{"formula": "MgTiPd6", "sg": "P4/mmm", "xc": "r2SCAN meta-GGA", "unscreened plasma energy of free electrons [eV]": 4.51, "least unscreened plasma energy over polarisations [eV]": 3.74, "lowest plasmon [eV]": 8.63, "plasmonic quality −ε1/ε2 at 633 nm": 0.10, "sunlight absorbed by an opaque piece [%]": 38, "daylight through a 10 nm film [%]": 13}
{"formula": "BaPd3Ga2", "sg": "P6/mmm", "xc": "r2SCAN meta-GGA", "resistivity times mean free path along worst axis [×10⁻¹⁶ Ω m²]": 59.9}
{"formula": "Sr2CaP4", "sg": "Fdd2", "xc": "r2SCAN+rVV10 shifted to the HSE06 gap", "refractive index at 589 nm (along a)": 4.01, "refractive index at 589 nm (along b)": 3.05, "refractive index at 589 nm (along c)": 3.32}
{"formula": "Ca8Rh2Pd", "sg": "Cm", "xc": "r2SCAN meta-GGA", "field gradient Vzz (Rh) [×10²¹ V/m²]": -5.96, "field gradient's asymmetry (Rh)": 0.16, "field gradient Vzz (Pd) [×10²¹ V/m²]": 4.47, "field gradient's asymmetry (Pd)": 0.76, "quadrupole coupling size (Pd) [MHz]": 71.4, "highest NQR line (Pd) [MHz]": 19.6}